First-principles data

Within r2SCAN, from the optical spectrum, Ca3NdTbTe3Se2 in R3m, no. 160 (wavelength: 633, thickness: 10) is found to have a plasma energy of the free electrons of 2.55 eV.
The (100) surface of cubic perovskite CsCdBr3 in Pm-3m was studied in r2SCAN+rVV10, where its surface energy equals 0.26 J/m².
Zr6NbS8 in P-6m2 was studied in DFT-r2SCAN, where its volume equals 18.6 Å³ per atom.
Within DFT-r2SCAN, Li2Cu9NiGa4S16 in Pm is found to have a computed band gap of 0.00 eV.
Experiment gives Ti2Be17 (R-3m) a density of 2.46 g/cm³ (rhombohedral, X-ray density). Within DFT-r2SCAN, Ti2Be17 in R-3m is found to have a density of 2.48 g/cm³, an energy above competing phases of -36 meV/atom, a cohesive energy of 4.10 eV/atom and a states at Fermi level of 0.19 per eV per atom.
Within DFT-r2SCAN, BaTi2O5 in C2, no. 5 is found to have a shear modulus of 70 GPa and a Young's modulus of 180 GPa.
Within DFT-HSE06, ZnBe3Te4 in P-43m, no. 215 is found to have a computed least direct gap of 2.64 eV, a computed band gap with spin-orbit coupling of 2.33 eV, a density of 5.22 g/cm³ and an energy above competing phases of 23 meV/atom.
Within DFT-HSE06, MgCN2 in R-3m, no. 166 is found to have a computed band gap of 5.15 eV.
Measurements on Al2S3 (α, P61) find a band gap of 4.1 eV (300 K). Al2S3 in Pna21, no. 33 was studied in DFT-HSE06, where its computed least direct gap equals 2.88 eV.
MnPd9 in P4/m, no. 83 was studied in DFT-r2SCAN, where its volume equals 14.9 Å³ per atom.
Within DFT-r2SCAN, SmAcBe2O5 in C2, no. 5 is found to have a volume of 11.5 Å³ per atom.
Within Boltzmann equation in the hybrid HSE06, NiGeO3 in R-3 (temperature: 300) is found to have a mean width of the phonons, as a share of their frequency, at 300 K by the Boltzmann equation in HSE06 of 1.31 % and a share of the lattice thermal conductivity that is tunnelling between modes at 300 K by the Boltzmann equation in HSE06 of 1.90 %.
Within DFT-r2SCAN, the (100) face of CaGdTiTaO7 in Imma, no. 74 is found to have a surface energy of 1.27 J/m².
Within DFT-r2SCAN, YMn2H in C2, no. 5 is found to have a net moment of 0.00 μB per atom.
Within DFT-r2SCAN, Ti2Co2SnSe in P-4m2, no. 115 is found to have a shear modulus of 80 GPa and a Young's modulus of 205 GPa.
The (001) face of DyCo2B2 in I4/mmm, no. 139 (alternate slab termination, spin-restricted) was studied in DFT-r2SCAN, where its work function equals 1.99 eV.
Within DFT-r2SCAN, Au4Ga3RhO8 in P63/mmc, no. 194 is found to have an energy of formation of -1.17 eV per atom.
Li6Nb2O7 in P-1, no. 2 was studied in r2SCAN+rVV10, where its energy of formation equals -2.47 eV per atom.
Ga5P3Se3 in Pc, no. 7 was studied in r2SCAN+rVV10, where its shear modulus equals 39 GPa and its Young's modulus equals 97 GPa.
Li8(NO3)6(O2) in P21/c was studied in the Bethe-Salpeter equation (on r2SCAN's bands), where its binding energy of the lowest singlet exciton by the Bethe-Salpeter equation equals 0.922 eV, its separation of the lowest singlet from the first that isn't dark equals 175 meV and its height of the lowest singlet exciton above the lowest triplet equals 25.0 meV.
Within DFT-r2SCAN, B2 W0.5Mo0.5 is found to have a width of the hyperbolic range of photon energy of 0.00 eV, a chroma C* of 1, a lightness L* of 79, a redness a* of 1, a yellowness b* of -1 and a least plasma energy over polarisations of 7.17 eV.
Within DFT-HSE06, Ca7Ge4Cl28 in P-1, no. 2 is found to have a computed least direct gap of 5.04 eV.
Within DFT-r2SCAN, VOs3B4 in P-6m2, no. 187 is found to have a computed band gap of 0.00 eV.
Li2CuVS4 in Pma2, no. 28 was studied in DFT-r2SCAN, where its energy of formation equals -1.08 eV per atom.
The (010) surface of PtHfO4 in Cmmm was studied in DFT-r2SCAN, where its surface energy equals 1.17 J/m².
Within DFT-r2SCAN, LiMg3Ti2B12 in P6mm, no. 183 is found to have a bulk modulus of 159 GPa.
ZrW2N4 in Pbcn (temperature: 300) was studied in Boltzmann equation in r2SCAN, where its mean lattice thermal conductivity at 300 K by the Boltzmann equation in r2SCAN equals 24.90 W/(m K), its lattice thermal conductivity in its worst direction at 300 K by the Boltzmann equation in r2SCAN equals 9.67 W/(m K), its ratio of the best direction's lattice thermal conductivity to the worst's at 300 K by the Boltzmann equation in r2SCAN equals 3.66, its mean width of the phonons, as a share of their frequency, at 300 K by the Boltzmann equation in r2SCAN equals 0.30 % and its share of the lattice thermal conductivity that is tunnelling between modes at 300 K by the Boltzmann equation in r2SCAN equals 0.78 %.
Within DFT-r2SCAN, HfZr5N6 in C2/m is found to have a density of 8.30 g/cm³, an energy above competing phases of 27 meV/atom, a cohesive energy of 7.23 eV/atom and a states at Fermi level of 0.31 per eV per atom.
ordered SnTe0.5S0.5 in Pmn21, no. 31 (temperature: 900, bands: hse06, carriers: holes, doping: 19) was studied in AMSET without the carriers' screening of phonons (r2SCAN's bands fitted to HSE06's, with spin-orbit coupling), where its share of polar phonons in the pure crystal's scattering of holes at 900 K equals 81 %, its rate at which polar phonons scatter holes in the pure crystal at 900 K equals 121.7 per ps and its Seebeck coefficient with 10¹⁹ holes per cm³ at 900 K by AMSET equals 348 μV/K.
Within Boltzmann equation in r2SCAN, ZnGaAlGeN4 in I-4, no. 82 (temperature: 300) is found to have a mean lattice thermal conductivity at 300 K by the Boltzmann equation in r2SCAN of 70.43 W/(m K), a lattice thermal conductivity in r2SCAN at 300 K in the worst direction of 68.3 W/(m K), a ratio of the best direction's lattice thermal conductivity to the worst's at 300 K by the Boltzmann equation in r2SCAN of 1.09, a mean width of the phonons, as a share of their frequency, at 300 K by the Boltzmann equation in r2SCAN of 0.45 % and a share of the lattice thermal conductivity that is tunnelling between modes at 300 K by the Boltzmann equation in r2SCAN of 0.14 %.
Y2HfGeTe6 in C2/m, no. 12 was studied in r2SCAN+rVV10, where its net moment equals 0.00 μB per atom.
BaLaSiN3 in Cmce, no. 64 was studied in DD-r2SCANH with spin-orbit coupling, where its computed band gap equals 2.46 eV.